DFT results

| compound | space group | theory | remark | excess enthalpy over a mechanical mixture of C2/m P2Se3 and C2/m As2Se3 [meV per atom] |
|---|---|---|---|---|
| AsPSe3 | C2/m | HSE06+D3 | doubtful: the cell and its end members may not have kept one structure | 9.671 |